We ran r²SCAN+rVV10 on BaAg2CrSe4 [I222] and found that its ωp is 0.67 eV, its root-mean-square Fermi velocity is 1.68 ×10⁵ m/s, its electrical resistivity times electron MFP is 251 ×10⁻¹⁶ Ω m², its minimum unscreened plasma frequency is 0.63 eV, its largest principal value of ωp is 0.70 eV and its ρλ product along the best axis is 221 ×10⁻¹⁶ Ω m².

When MnPdP [P-62m] is calculated with DFT (r2SCAN), the closest Mn–P contact distance is 2.33 angstrom and the closest Pd–P contact distance is 2.47 angstrom.

When CuGaO₈S₂ [C2/m] is calculated with r²SCAN shifted to the HSE06 gap, the refractive index nb at 589 nm is 1.66, the refractive index for 589 nm light polarised at an angle of 23° to the a-axis is 1.66 and the refractive index at 589 nm at 32° to the c axis is 1.68.

We ran DFT (r2SCAN) on SmAgAs2 [Pnma] and found that its enthalpy of formation is -0.90 eV atom⁻¹.

When LiO₈W₂Yb [P2/c] is calculated with DFT (r2SCAN), the DOS effective mass md* of the conduction band is 30 mₑ, the conduction band effective density of states Nc at 300 K is 4.1e+21 per cm³, the energy separation to the next conduction band of the same spin is 2.78 eV, the hole mass is 31 mₑ, the DOS effective mass m*_DOS (holes) is 13 mₑ and the VB effective density of states at 300 K is 1.1e+21 per cm³.

When Ba₃Ga₂In₃ [P6₃/mmc] is calculated with DFT (r2SCAN), the 11 component of the elastic stiffness tensor in Voigt notation is 63.0 GPa, the 12 component of the elastic stiffness tensor in Voigt notation is 18.1 GPa, the 13 component of the elastic stiffness tensor in Voigt notation is 23.8 GPa, the 33 component of the elastic stiffness tensor in Voigt notation is 59.5 GPa and the 44 component of the elastic stiffness tensor in Voigt notation is 17.9 GPa.

When Ni₂RhW [I-4m2] is calculated with DFT (r2SCAN), the interband contribution to ε2 at 0.5 eV is 36, the interband contribution to ε2 at 0.75 eV is 37, the interband contribution to ε2 at 1 eV is 35, the interband contribution to ε2 at 1.25 eV is 37, the interband contribution to ε2 at 1.5 eV is 37 and the interband contribution to ε2 at 2 eV is 35.

When AlBr₄Na [Pnma] is calculated with r²SCAN+rVV10, the ΔE(VB1–VB2) is 0.00 eV.